Ca3SiO (space group Imma, no. 74), substitutional P impurity at the O site, 1 in 6 by HSE06 (remark: doubtful: it includes the strain energy of another functional's geometry) => energy of substitution 6.11 eV
monoclinic Ag2CO3, substitutional Au impurity at the Ag site, 1 in 12 by r²SCAN => energy of substitution 0.63 eV
ZnAs2 (space group P43212, no. 96), substitutional Hg impurity at the Zn site, 1 in 16 by LDA (remark: doubtful: it includes the strain energy of another functional's geometry) => energy of substitution 0.67 eV
InGa2AlAs4 (space group Amm2, no. 38), substitutional Zn impurity at the Al site, 1 in 4 by AM05 (remark: doubtful: it includes the strain energy of another functional's geometry) => energy of substitution 1.10 eV
MgGa2SnAs4 (space group I-42m), Hg substituting for Ga, 1 in 10 by SCAN (remark: doubtful: it includes the strain energy of another functional's geometry) => energy of substitution 1.41 eV
Pd3AuBi6Sb2 (space group R-3, no. 148), substitutional Hg impurity at the Au site, 1 in 4 by AM05 (remark: doubtful: it includes the strain energy of another functional's geometry) => energy of substitution 0.59 eV
chalcopyrite CuAlTe2, substitutional Cr impurity at the Al site, 1 in 8 by MS0 (remark: doubtful: it includes the strain energy of another functional's geometry) => energy of substitution 1.49 eV
Ni3V2O8 (space group Cmce), Pt substituting for Ni (site 2 of 2), 1 in 6 by SOGGA11 (remark: doubtful: it includes the strain energy of another functional's geometry) => energy of substitution 2.47 eV